Computed values

crystal, symmetry, system, functional, remark, result
alpha-Si3N4, P31c, "Pt atom occupying a Si lattice site, substitutional on Wyckoff letter c (multiplicity 6), nitrogen coordination number 4, mean neighbour distance 1.74 Å", r²SCAN, the spin is unsure, μ_Pt in the PAW sphere at defect charge state q = +1 0.39 μB; μ_Pt in the PAW sphere at defect charge state q = -1 0.48 μB; μ_Pt in the PAW sphere at defect charge state q = -3 0.50 μB
N_O in amorphous In-Ga oxide (In:Ga = 2:1), -, "site: O, original bonds: O–Ga 1.86 Å, O–Ga 1.94 Å, O–In 2.26 Å", HSE06 (relaxed in HSE06), "a learned potential made the glass; not checked against measurements, and a related check on crystals missed; one site in one model", (0/+1) CTL below the CBM 0.07 eV; (−1/0) CTL below the CBM 0.97 eV; (−1/+1) CTL above the VBM 1.93 eV; (0/+1) CTL above the VBM 2.38 eV; (−1/0) CTL above the VBM 1.49 eV
amorphous InGaZnO4 generated with a cooling rate of 270 K/ps, -, "96 O atoms, no defects, quench #7", HSE06 on r²SCAN geometries, such values missed their lab check; a learned potential made the glass, average absolute nuclear quadrupole coupling constant C_Q of ¹⁷O across all sites 3.92 MHz; average magnitude of C_Q(¹⁷O) for the 46 O atoms bonded to 3 metals 5.14 MHz; average magnitude of C_Q(¹⁷O) for the 48 O atoms bonded to 4 metals 2.83 MHz
"monoclinic HfO2, space group P21/c, doped with barium (6.25% of cation sites) and containing 3.12% compensating oxygen vacancies", -, "lattice-matched to the polar phase's (001) plane under 0% biaxial strain, own minimum-energy orientation, cation disorder from a single Hf30Ba2O62 SQS", r²SCAN+rVV10, not checked against measurements, "smallest pseudocubic lattice constant 5.013 Å; pseudocubic lattice parameter b_pc, with a_pc ≤ b_pc ≤ c_pc 5.278 Å; longest pseudocubic lattice constant 5.342 Å"
electron-attachment-induced cleavage of vapor-phase NiHBr into neutral NiH and the atomic bromine anion, -, -, r²SCAN-D4//ωB97X-D3(BJ), not checked against measurements, thermodynamic threshold (T = 0 K) -0.15 eV
step in which adsorbed Ta(CH3)3Cl2 and adsorbed SiI3 react to give adsorbed Ta(CH3)3Cl and adsorbed SiClI3 on Si-terminated TaSi2(10-12), -, -, RPBE//rev-vdW-DF2, this method puts whole depositions too far uphill, reaction energy with each species adsorbed separately 0.48 eV
orthorhombic Pbca (antipolar) ZrO2 doped with Sc at a 6.25% cation-site fraction and O-deficient through 1.56% compensating and 1.56% uncompensated O-site vacancies, -, "relaxed lattice parameters and positions (zero stress), one Zr30Sc2O62 SQS, no configurational averaging", r²SCAN+rVV10, -, volume per cation 33.56 Å^3
the gas-phase dissociation LaEtCl2 → LaEtCl + Cl, -, -, CCSD(T)//ωB97X-D3(BJ), not checked against measurements, dissociation energy at 0 K 5.32 eV
H2SO4-assisted hydrolysis of the Si–N bond in the silicon nitride cluster model SiF3-N(SiH3)2 in aqueous solution, -, "associative reaction path, 1 M etchant as a preformed complex, 3 added explicit waters", LC-ωPBE-D3(BJ)/SMD//B3LYP-D4, this method missed its lab check; ωB97M-V's Si-N barriers are far below those from measured etch rates, ΔG‡ at 25 °C (maximum rise in G from the reactants or any prior minimum) 45.8 kJ/mol; log10 of the Eyring rate constant per bond (s⁻¹) at 25 °C and 1 M preassociated etchant 4.8
reaction Si2H6* → 2 SiH3* on Si-terminated tetragonal MoSi2(112) precovered with 12.1 O per nm², -, surface cell area 1.24 nm², r²SCAN+rVV10//rev-vdW-DF2, "the same calculation in rev-vdW-DF2 missed its lab check on clean surfaces' barriers; the layer has a lower arrangement that the search missed; the surface itself rearranges; the layer rearranges into a lower form than its reference; may include a further rebuilding of the surface; only an estimate, as no saddle converged; it binds differently on the clean surface", "E_TS(covered) − E_TS(clean), both relative to the gas phase 1.41 eV"
"free-standing Hf0.5Zr0.5O2 slab (parent phase: polar orthorhombic Pca21, orientation: (010), cation layers: 8)", -, "clean slab, c as the polar axis, Hf layers alternating with Zr layers", r²SCAN+rVV10, not checked against measurements, "ECN of cation layer 1 from each surface, averaged over the two sides 5.4; ECN of cation layer 2 from each surface, averaged over the two sides 6.8; ECN of cation layer 3 from each surface, averaged over the two sides 6.8; ECN of cation layer 4 from each surface, averaged over the two sides 6.8"
W(OH)⁻ formation through loss of neutral OH in DEA to gaseous W(OH)2, -, -, ωB97M-V//ωB97X-D3(BJ), not checked against measurements; a ground state's spin is unsure, thermodynamic threshold (T = 0 K) 4.61 eV
"aluminum-terminated P63/mmc Al3Ir(0001) with an atomically flat, uncontaminated surface", -, "terminated with the top layer 1.32 Å above the next (Al/Ir) layer, (1×1) surface cell", PBEsol with spin–orbit coupling + Boltzmann transport, the same calculation in r2SCAN missed its lab check on pure metals, "diffuse scattering fraction 1 - p (0 for specular scattering) 0.007; thickness-normalised excess resistivity Δρ·d for one surface of a thick film 0.45 μΩ cm nm; drift-momentum loss fraction 1 − p on electron scattering, as calculated before relaxation (specular = 0) 0.008; resistivity size-effect coefficient per surface, Δρ × t, thick-film limit, diffuse limit (p = 0) 69.08 μΩ cm nm"
fourth intermediate in the aqueous cleavage of the Si-N bond of Si(NH2)3-N(CH3)SiH3 (a cluster model of SiCN) by water (helped by H3PO4), -, "3 further explicit waters, etchant at 1 mol/L, associative path; at this point: adduct", B3LYP-D4/C-PCM, -, Si–N(leaving group) distance 1.784 Å
SrRh2Ge2, I4/mmm, r2SCAN structure, PBEsol + Boltzmann transport with a constant mean free path, the same calculation in r2SCAN missed its lab check; the mean Hall coefficient's sign depends on the scattering that is assumed, "295 K ordinary Hall coeff. (low field, B along a, − for electrons, + for holes) 2.69 ×10⁻¹⁰ m³/C; ordinary Hall coefficient R_0 in the low-field limit (T = 295 K, H ∥ c, negative for electrons) -9.69 ×10⁻¹⁰ m³/C; 295 K ordinary Hall coeff. (low field, avg. over directions, − for electrons, + for holes) -1.44 ×10⁻¹⁰ m³/C"
organosilicate glass (SiCOH) with two methyl groups to three Si (modelled as Si27C18O45H54), -, "reaction Si-O + NH3 → Si-NH2 + H-O of one molecule with one Si-O bond, lowest found in a search over such bonds", r²SCAN on r²SCAN+rVV10 geometries, "barely checked against measurements; the glass is a bond-switching model; probably about 0.2 eV too low, to judge by coupled cluster on molecules", relative TS energy ΔE_TS (w.r.t. the gas-phase reactant and guest-free glass) 1.13 eV